DFT results

1. InGaZnO4 in a low-density amorphous state at 5.24 g/cm³, interstitial H (charge 0; as H on metal; nearest metals Zn at 1.8 Å, In at 2.4 Å, Zn at 2.6 Å, In at 2.7 Å and Zn at 2.8 Å): DFT (r2SCAN) (remark: not checked against measurements; a learned potential made the glass; the structure isn't a minimum in HSE06; this form is never the stable one in HSE06) second-moment width √M2 of the full In, Ga and H ESR hyperfine envelope 18.5 mT, second-moment width √M2 of the full In, Ga and H ESR hyperfine envelope omitting the nucleus with the largest share of M2 11.2 mT, spin participation ratio (as a fraction of a cell of about 170 atoms) 0.037
2. amorphous In-Ga-Zn oxide (In:Ga:Zn = 5:1:3), O vacancy (charge +1; the missing O was bonded to 4 In; nearest metals In at 2.0 Å, In at 2.4 Å, In at 2.6 Å, In at 2.6 Å and Zn at 3.3 Å): HSE06 on r²SCAN geometries (remark: not checked against measurements; a learned potential made the glass; it may ionize in a larger cell) second-moment width √M2 of the full In, Ga and H ESR hyperfine envelope 403.1 mT, second-moment width √M2 of the full In, Ga and H ESR hyperfine envelope omitting the nucleus with the largest share of M2 25.8 mT, spin participation ratio (as a fraction of a cell of about 170 atoms) 0.036
3. glassy Ga2O3, O vacancy (charge +1; the missing O was bonded to 3 Ga; nearest metals Ga at 1.9 Å, Ga at 2.3 Å, Ga at 2.5 Å, Ga at 2.7 Å and Ga at 2.9 Å): DFT (r2SCAN) (remark: not checked against measurements; a learned potential made the glass; the structure isn't a minimum in HSE06; this form is never the stable one in HSE06) second-moment width √M2 of the full In, Ga and H ESR hyperfine envelope 114.7 mT, second-moment width √M2 of the full In, Ga and H ESR hyperfine envelope omitting the nucleus with the largest share of M2 7.2 mT, spin participation ratio (as a fraction of a cell of about 180 atoms) 0.026
4. amorphous indium gallium zinc oxide with an atomic ratio of In:Ga:Zn = 4:1:1, O vacancy (charge +1): LAK on r²SCAN geometries (remark: not checked against measurements; a learned potential made the glass; such forms are almost never the stable ones; most sites may ionize in a larger cell) site-averaged root-mean-square width of the overall ESR hyperfine envelope from In, Ga and H nuclei (11 sites) 253.7 mT, rms width of the whole ESR spectrum from In, Ga and H hyperfine splittings (smallest of 11 sites) 65.8 mT, largest overall EPR linewidth (standard deviation) from In, Ga and H hyperfine interactions across 11 sites 662.3 mT, 1σ spread over 11 sites in the rms width of the full EPR spectrum due to In, Ga and H hyperfine splittings 165.7 mT
5. amorphous indium gallium oxide with an atomic In:Ga ratio of 1:1, O vacancy (charge +1; the missing O was bonded to 2 In and 1 Ga; nearest metals Ga at 2.0 Å, In at 2.1 Å, In at 2.2 Å, Ga at 3.7 Å and In at 3.7 Å): DFT (r2SCAN) (remark: not checked against measurements; a learned potential made the glass; this form is never the stable one in HSE06) second-moment width √M2 of the full In, Ga and H ESR hyperfine envelope 116.8 mT, second-moment width √M2 of the full In, Ga and H ESR hyperfine envelope omitting the nucleus with the largest share of M2 64.3 mT, spin participation ratio (as a fraction of a cell of about 180 atoms) 0.071
6. amorphous Ga-Zn oxide (Ga:Zn = 2:1), O vacancy holding one H (charge 0; as H on metal; the missing O was bonded to 3 Ga; nearest metals Ga at 1.6 Å, Ga at 2.1 Å, Ga at 2.1 Å, Zn at 3.4 Å and Ga at 3.5 Å): HSE06 on r²SCAN geometries (remark: not checked against measurements; a learned potential made the glass; this form is never the stable one in HSE06) second-moment width √M2 of the full In, Ga and H ESR hyperfine envelope 67.3 mT, second-moment width √M2 of the full In, Ga and H ESR hyperfine envelope omitting the nucleus with the largest share of M2 51.6 mT, spin participation ratio (as a fraction of a cell of about 170 atoms) 0.050
7. amorphous gallium zinc oxide with an atomic Ga:Zn ratio of 1:5, O vacancy (charge +1; the missing O was bonded to 2 Ga and 1 Zn; nearest metals Ga at 1.6 Å, Ga at 1.9 Å, Zn at 2.2 Å, Zn at 3.0 Å and Zn at 3.4 Å): DFT (r2SCAN) (remark: not checked against measurements; a learned potential made the glass; the structure isn't a minimum in HSE06; this form is never the stable one in HSE06) second-moment width √M2 of the full In, Ga and H ESR hyperfine envelope 43.5 mT, second-moment width √M2 of the full In, Ga and H ESR hyperfine envelope omitting the nucleus with the largest share of M2 10.4 mT, spin participation ratio (as a fraction of a cell of about 150 atoms) 0.068
8. amorphous gallium zinc oxide with an atomic Ga:Zn ratio of 5:1, O vacancy holding one H (charge 0; as H on metal; the missing O was bonded to 3 Ga; nearest metals Ga at 1.8 Å, Ga at 1.9 Å, Ga at 2.8 Å, Ga at 2.9 Å and Zn at 3.4 Å): HSE06 on r²SCAN geometries (remark: not checked against measurements; a learned potential made the glass; the structure isn't a minimum in HSE06; this form is never the stable one in HSE06) second-moment width √M2 of the full In, Ga and H ESR hyperfine envelope 79.9 mT, second-moment width √M2 of the full In, Ga and H ESR hyperfine envelope omitting the nucleus with the largest share of M2 14.7 mT, spin participation ratio (as a fraction of a cell of about 170 atoms) 0.039